First-principles data

Q: What does r2SCAN+rVV10 give for K3AlTe3 [P21/c]?
A: The density ρ is 3.39 g/cc, the energy relative to competing phases is -51 meV per atom and the atomization energy per atom is 3.12 eV atom⁻¹.

Task: estimate the r2SCAN+rVV10 result for RbSr2Cl5 [I4/mcm].
Answer: density ρ 3.27 g/cc, energy relative to competing phases 37 meV per atom and atomization energy per atom 4.17 eV atom⁻¹

Task: estimate the r2SCAN+rVV10 result for Tl2HgGeTe4 [I-42m].
Answer: density ρ 7.84 g/cc and atomization energy per atom 2.68 eV atom⁻¹

Q: What does rev-vdW-DF2 give for LiPO2F2 (lithium difluorophosphate) [P-421m]?
A: The density ρ is 2.27 g/cc and the energy relative to competing phases is 631 meV per atom.

Q: What does DFT-PBE give for Lu3S4 [I-43d]?
A: The density ρ is 7.96 g/cc, the energy relative to competing phases is 128 meV per atom, the atomization energy per atom is 5.38 eV atom⁻¹ and the total DOS at the Fermi energy is 0.64 per eV per atom.

Q: What does DFT (r2SCAN) give for ScAuGa [Pnma]?
A: The density ρ is 9.43 g/cc, the energy relative to competing phases is -44 meV per atom, the atomization energy per atom is 4.23 eV atom⁻¹ and the total DOS at the Fermi energy is 0.38 per eV per atom.

Q: What does r2SCAN+U give for HgNiF5 [Immm]?
A: The density ρ is 5.95 g/cc and the total DOS at the Fermi energy is 0.113 per eV per atom.

Task: estimate the r2SCAN+U result for Cs3NiO2(O2)2 [P-1].
Answer: density ρ 4.00 g/cc

Task: estimate the r2SCAN+rVV10 result for Cs3LuCl6 [I4/m].
Answer: density ρ 3.58 g/cc, energy relative to competing phases 42 meV per atom and atomization energy per atom 3.98 eV atom⁻¹

Q: What does r2SCAN+U give for Co4Mn11O24 [Cm]?
A: The density ρ is 5.05 g/cc and the energy relative to competing phases is 6 meV per atom.

Q: What does DFT (r2SCAN) give for WC [R-3m]?
A: The density ρ is 15.63 g/cc, the atomization energy per atom is 7.91 eV atom⁻¹ and the total DOS at the Fermi energy is 0.177 per eV per atom.
As measured, WC (hexagonal, P-6m2) has a cohesive energy of 8.31 eV per atom (atomization energy from thermochemical data at 298 K). As measured, WC (simple hexagonal, P-6m2) has a density of 15.7 g/cm³.

Task: estimate the DFT (r2SCAN) result for Ir4Si5 [P21/m].
Answer: density ρ 11.58 g/cc, energy relative to competing phases -4 meV per atom, atomization energy per atom 6.48 eV atom⁻¹ and total DOS at the Fermi energy 0.14 per eV per atom

Task: estimate the DFT-PBE result for Th3Ge2 [P4/mbm].
Answer: density ρ 10.51 g/cc, energy relative to competing phases -36 meV per atom, atomization energy per atom 5.96 eV atom⁻¹ and total DOS at the Fermi energy 0.92 per eV per atom
When it is measured, the density is 10.54 g/cm³ (Th3Si2 type, X-ray).

Task: estimate the DFT-PBE result for Cu2Fe3S10 [P2/m].
Answer: density ρ 4.28 g/cc, energy relative to competing phases 64 meV per atom, atomization energy per atom 3.80 eV atom⁻¹ and total DOS at the Fermi energy 0.39 per eV per atom

Task: estimate the DFT (r2SCAN) result for KPt2Be2 [I4/mmm].
Answer: density ρ 7.55 g/cc, energy relative to competing phases 183 meV per atom, atomization energy per atom 4.39 eV atom⁻¹ and total DOS at the Fermi energy 0.21 per eV per atom

Task: estimate the DFT (r2SCAN) result for NiF4 (nickel tetrafluoride) [C2/m].
Answer: density ρ 3.95 g/cc, energy relative to competing phases 27 meV per atom, atomization energy per atom 3.18 eV atom⁻¹ and total DOS at the Fermi energy 0.25 per eV per atom

Q: What does DFT-PBE give for HfIrAu [P63/mmc]?
A: The density ρ is 17.61 g/cc, the atomization energy per atom is 6.17 eV atom⁻¹ and the total DOS at the Fermi energy is 0.54 per eV per atom.

Q: What does DFT (r2SCAN) give for SrMnZnGe2 [I-4m2]?
A: The density ρ is 5.80 g/cc, the atomization energy per atom is 3.32 eV atom⁻¹ and the total DOS at the Fermi energy is 0.365 per eV per atom.

Task: estimate the DFT (r2SCAN) result for Lu2Mg2Co15 [R-3m].
Answer: density ρ 8.70 g/cc, energy relative to competing phases 48 meV per atom, atomization energy per atom 4.40 eV atom⁻¹ and total DOS at the Fermi energy 0.70 per eV per atom

Q: What does DFT (r2SCAN) give for MgZn8P6 [C2/m] (nonmagnetic calculation)?
A: The density ρ is 4.67 g/cc and the atomization energy per atom is 2.51 eV atom⁻¹.

Q: What does DFT-PBE give for La3Ti4O12 [Im-3]?
A: The density ρ is 5.50 g/cc, the energy relative to competing phases is 23 meV per atom, the atomization energy per atom is 7.00 eV atom⁻¹ and the total DOS at the Fermi energy is 0.24 per eV per atom.

Task: estimate the DFT (r2SCAN) result for Rb2LiVO4 [Cmc21].
Answer: density ρ 3.61 g/cc, energy relative to competing phases -21 meV per atom and atomization energy per atom 4.83 eV atom⁻¹

Q: What does vdW-DF-cx give for Ru4SbTe7 [Pm]?
A: The density ρ is 8.66 g/cc, the energy relative to competing phases is 35 meV per atom and the total DOS at the Fermi energy is 0.34 per eV per atom.

Task: estimate the PBE+U result for MnV2O5 [P-1].
Answer: density ρ 4.50 g/cc

Task: estimate the r2SCANh result for Na2PdH3 [Immm].
Answer: density ρ 3.52 g/cc

Task: estimate the DFT (r2SCAN) result for MnPd2Cu [Fm-3m].
Answer: density ρ 9.79 g/cc, energy relative to competing phases 14 meV per atom, atomization energy per atom 4.18 eV atom⁻¹ and total DOS at the Fermi energy 0.20 per eV per atom

Task: estimate the r2SCAN+U+rVV10 result for W2HI5 [Amm2].
Answer: density ρ 5.94 g/cc and energy relative to competing phases 136 meV per atom

Q: What does r2SCAN+U give for Li2MoO3 (lithium molybdate(IV)) [C2/m]?
A: The density ρ is 4.67 g/cc and the energy relative to competing phases is 4 meV per atom.
As measured, Li2MoO3 (α, cubic, Fm-3m) has a density of 4.89 g/cm³ (X-ray density, X-ray diffraction).

Q: What does r2SCAN+rVV10 give for LiOCN (lithium cyanate) [R3m]?
A: The density ρ is 1.93 g/cc, the energy relative to competing phases is 99 meV per atom and the atomization energy per atom is 5.34 eV atom⁻¹.

Q: What does r2SCAN+rVV10 give for RbLu2TaO6 [P21]?
A: The density ρ is 8.97 g/cc, the energy relative to competing phases is 36 meV per atom and the atomization energy per atom is 6.92 eV atom⁻¹.

Q: What does DFT (r2SCAN) give for YCo2In [Pmma]?
A: The density ρ is 7.35 g/cc, the atomization energy per atom is 4.29 eV atom⁻¹ and the total DOS at the Fermi energy is 0.553 per eV per atom.

Q: What does r2SCAN+rVV10 give for BaMn2Ge2 [I4/mmm]?
A: The density ρ is 6.04 g/cc, the energy relative to competing phases is -70 meV per atom, the atomization energy per atom is 3.96 eV atom⁻¹ and the total DOS at the Fermi energy is 0.19 per eV per atom.